First-principles data

Formula, Symmetry, Case, Functional, Remark, Result
WMo2CrC4, Pmm2, Pmm2 order with 67% unlike pairs, LDA, -, density of states N(E) averaged over approximately E_F ± 0.4 eV 0.263 states/eV per atom
IrCu4Al5, P4/mmm, -, PET-OMat-S (machine-learned potential), doubtful: it relaxed to a cell whose proportions differ from the given one's by over 8%, bulk modulus B_0 135 GPa
Nb6Mo, R-3, -, PET-OMAD-S (machine-learned potential), -, modulus of rigidity (Hill average) 30.14 GPa; VRH Young's modulus 85.07 GPa; C11 199.7 GPa; C12 136.1 GPa; C13 147.0 GPa; C33 182.0 GPa
YScO4, "Cm, #8", -, HSE06, -, calculated energy gap 5.43 eV
Cs2PtC6N6, "P-31m, #162", -, PBEsol, -, total (electronic + ionic) dielectric constant 3.6
MgCdSe2, "I-42d, #122", -, PBEsol, -, modulus of rigidity (Hill average) 15.01 GPa; VRH Young's modulus 40.92 GPa; C11 60.70 GPa; C12 43.96 GPa; C13 44.20 GPa
MgCd4Zn3Te8, "P3m1, #156", -, HSE06, -, enthalpy of formation -0.63 eV/atom
C2H3P, "Cmc21, #36", -, HSE06+D3, -, "calculated direct gap E_g,dir 4.659 eV; harmonic mean of the directional hole effective masses 2.486 m_e"
Zr3As4, I-43d, -, PBEsol, -, density of states N(E) averaged over approximately E_F ± 0.4 eV 0.269 states/eV per atom
CaMgPd2Si2, P-3m1, -, PBEsol+DMFT, -, highest long-lived on-site d-electron moment in the paramagnetic (PM) phase 0.016 μ_B; largest instantaneous d-shell magnetic moment 0.673 μ_B; quasiparticle mass renormalisation 1.005
Pb6CdSnSe8, "P2/m, #10", "-1.5% [100] uniaxial strain, lateral dimensions fixed", BEEF-vdW, -, calculated energy gap 0.32 eV
MgNiGaO4, "Imma, #74", -, r2SCAN+rVV10, doubtful: it includes the strain energy of another functional's geometry, enthalpy of formation -2.09 eV/atom